According to LAK with a full core hole on r2SCAN geometries, an O atom (neighbours Ga at 1.75 Å (which has 3 O), Zn at 1.98 Å (5 O), Zn at 2.01 Å (4 O); 3.06 Å from the defect) at an O vacancy (charge +2; the missing O was bonded to 2 Ga and 1 Zn; nearest metals Ga at 2.3 Å, Ga at 2.8 Å, Zn at 3.4 Å and In at 4.0 Å) in InGaZnO4 (amorphous, low density, 5.24 g/cm³) (broadening of 1 eV, energy axis shifted so the ZnO peak matches experiment) (remark: not checked against measurements; a learned potential made the glass) has a peak cross-section of the O K-edge absorption (1st of 3 peaks) of 0.50 Mb, a peak cross-section of the O K-edge absorption (2nd of 3 peaks) of 0.82 Mb and a peak cross-section of the O K-edge absorption (3rd of 3 peaks) of 0.77 Mb.